Task: estimate the HSE06 result for CoAgTe4 (P2/m) (at 1 GPa).
Answer: computed band gap 0.00 eV

Task: estimate the PBEsol result for Sr₃S₂Se (P3̄m1).
Answer: ε(0) 11.5

Task: estimate the r2SCAN result for ScGaAl (P6̄m2).
Answer: DOS within ~0.2 eV of EF 0.359 states/eV per atom, average electron speed at the Fermi level 5.874 10⁵ m/s, ħω_p (directional average) 4.705 eV, Drude plasma frequency for light polarized in the basal plane 3.913 eV, unscreened plasma frequency along c 5.982 eV and directionally averaged resistivity–mean free path product 15.30 10⁻¹⁶ Ω m²

Task: estimate the PET-OMAD-S (machine-learned potential) result for Au5Pt (P4/mmm).
Answer: wavenumber of the lowest-lying optical phonon at the Brillouin zone centre (negative if imaginary) 36.35 1/cm

Q: What does r2SCAN give for HgZrF₆ (R3̄) (remark: doubtful: it relaxed to a cell whose proportions differ from the given one's by over 8%)?
A: The ΔEf is -3.09 eV atom⁻¹.

Q: What does r2SCAN give for CdZn₇S₅Se₃ (P3m1) (remark: without LO-TO splitting)?
A: The highest optical phonon frequency at Γ is 336 1/cm.

Q: What does vdW-DF-C09 give for Ba2IrNiO6 (Fm-3m)?
A: The DOS within ~0.4 eV of EF is 0.527 states/eV per atom, the DOS spin polarization near EF is 2.95 % and the max. atomic spin moment ms is 1.653 μB.

Q: What does HSE06 give for Rb2KTcO4 (I-4)?
A: The effective mass of electrons is 1.53 m₀.

Task: estimate the r2SCAN result for TaW₅Nb₂ (I4/mmm).
Answer: ΔEf -0.07 eV atom⁻¹

Task: estimate the SevenNet-0 (machine-learned potential) result for Ba2AlBiO6 (Fm-3m) (remark: without LO-TO splitting).
Answer: highest optical phonon frequency at Γ 565 1/cm

Task: estimate the GW (G0W0@HSE06) result for Ge₃P₄ (P4̄3m).
Answer: computed band gap 0.97 eV

Q: What does LDA give for FeSi-type OsSi (P2₁3)?
A: The computed direct band gap is 0.573 eV.
Experiment gives it a band gap of 0.34 eV (direct).